Simulation summary

Compound & Symmetry & System & Functional & Result & lab value \\
\hline
SbO2 & P1 & spin-restricted & r2SCAN meta-GGA & heat of formation -1.40 eV/atom & Sb2O4 (cervantite, Pna21): formation enthalpy -907.5 kJ/mol (298.15 K) \\
Cu3AgPO2 & P1 & - & r2SCAN+rVV10 & heat of formation -0.77 eV/atom & - \\
GdInO2 & C2/m & - & r2SCAN meta-GGA & volume 16.5 Å3/atom & - \\
Ga5P3Se2S & Pmm2 & - & the RPA on the bulk modulus (on r2SCAN's orbitals) & random phase approximation (RPA) bulk modulus B 64 GPa & - \\
CsFeMoO5 & Pnma & (001) surface & r2SCAN meta-GGA & surface formation energy 0.18 J m⁻² & - \\
Lu2In3P5 & Cmc2_1 & - & r2SCAN+rVV10 & heat of formation -0.68 eV/atom & - \\
ZrV2O6 & Cm & - & r2SCAN+U & heat of formation -2.86 eV/atom & - \\
BaZr(BO3)2 & R-3 & - & r2SCAN+rVV10 & ρ 4.44 g cm⁻³; energy relative to competing phases -9 meV atom⁻¹; E_coh 7.01 eV/atom & - \\
MgNb & Cmme & - & r2SCAN meta-GGA & magnetic moment per atom 0.00 μB per atom & - \\
CsFe3V2O10 & R3 & - & r2SCAN+U & K_0 77 GPa & - \\
Ba2Au & P4/nmm & - & r2SCAN meta-GGA & ρ 5.39 g cm⁻³; E_coh 3.03 eV/atom; total density of states (TDOS) at E_F 0.669 per eV per atom & - \\
Os2TaAl & Fm-3m & (211) surface & r2SCAN meta-GGA & workfunction 4.28 eV & - \\